DFT results

Formula & Space group & Case & Functional & CBM depth below vacuum [eV] \\
\hline
RbAgHfTe3 & P21/m & (010) surface, 4.2 Å film & LDA & 3.98 \\